DFT results

Al2Si2O7 (Fdd2); r²SCAN; density: 3.25 g/cc; signed distance to the hull of all other phases (positive above): 48 meV per atom; cohesive energy of the solid: 6.42 eV per atom [observed: Al2Si2O7 (metakaolinite): density = 2.6 g/cm³ (298 K)]
Li2Sn2Te3 (R-3m); r2SCANh (remark: without LO-TO splitting); highest-frequency Γ mode without LO–TO splitting: 287 cm⁻¹